{"formula": "Ge dangling bond with two Ge and one O back bonds near the Ge(001)/HfO2 interface", "case": "0.4 Å into the Ge from interface 2, the lower (001) face of Ge against HfO2, total charge -1, reaction: Ge-H + H in a bond of the channel → bare Ge + H2", "xc": "DFT-r2SCAN", "remark": "one path at one site in one model; the bonds that change differ from those named; may include a change elsewhere in the stack; an end point may not be fully relaxed; not checked against measurements", "energy of the transition state relative to the neutral dangling bond alone, H2 in the gas and an electron at the conduction edge of Ge [eV]": 1.29}